Computed values

derived from HSE06, and from the study of doping limits (r²SCAN+rVV10, against HSE06's band edges) gives Cd2Sn2SbAs3 [C2] a span between the two doping limits of 0.92 eV. derived from HSE06, and from the study of doping limits (r²SCAN+rVV10, against HSE06's band edges) gives defect chalcopyrite Ga2CdSe4 a span between the two doping limits of 1.59 eV. derived from HSE06, and from the study of doping limits (r²SCAN+rVV10, against HSE06's band edges) gives BeCu2GeTe4 [I-4, no. 82] a span between the two doping limits of 0.67 eV. derived from HSE06, and from the study of doping limits (r²SCAN, against HSE06's band edges) predicts that InHg2CuSe4 [I-42m, no. 121] has a span between the two doping limits of 0.54 eV. derived from HSE06, and from the study of doping limits (r²SCAN+rVV10, against HSE06's band edges) gives ZnCu2SiTeS3 [P1, no. 1] a span between the two doping limits of 0.68 eV. derived from HSE06, and from the study of doping limits (r²SCAN+rVV10, against HSE06's band edges) gives Cu2SiS3 [Cmc2_1, no. 36] a span between the two doping limits of 1.66 eV. derived from HSE06, and from the study of doping limits (r²SCAN+rVV10, against HSE06's band edges) gives MgCd3Se4 [P-43m] a span between the two doping limits of 2.59 eV. derived from HSE06, and from the study of doping limits (r²SCAN+rVV10, against HSE06's band edges) gives InGeSe [R-3m, no. 166] a span between the two doping limits of 2.00 eV. derived from HSE06, and from the study of doping limits (r²SCAN, against HSE06's band edges) predicts that chalcopyrite BeSiAs2 has a span between the two doping limits of 1.85 eV. derived from HSE06, and from the study of doping limits (r²SCAN+rVV10, against HSE06's band edges) predicts that Y2Te3 [Fddd, no. 70] has a span between the two doping limits of 1.95 eV. derived from HSE06, and from the study of doping limits (r²SCAN+rVV10, against HSE06's band edges) predicts that ZnDyKSe3 [Cmcm, no. 63] has a span between the two doping limits of 2.38 eV. derived from HSE06, and from the study of doping limits (r²SCAN+rVV10, against HSE06's band edges) gives SnCu2Tl2Te4 [Fmm2, no. 42] a span between the two doping limits of 0.30 eV. derived from HSE06, and from the study of doping limits (r²SCAN, against HSE06's band edges) gives Sn3Li4S8 [R-3m, no. 166] a span between the two doping limits of 0.75 eV. derived from HSE06, and from the study of doping limits (r²SCAN, against HSE06's band edges) predicts that rhombohedral NbLiO3 [R3c, no. 161] has a span between the two doping limits of 2.45 eV. derived from HSE06, and from the study of doping limits (r²SCAN, against HSE06's band edges) predicts that BaAl2Te4 [P4/nbm] has a span between the two doping limits of 2.28 eV. derived from HSE06, and from the study of doping limits (r²SCAN, against HSE06's band edges) predicts that GaCd2CuTe4 [I-4, no. 82] has a span between the two doping limits of 0.81 eV.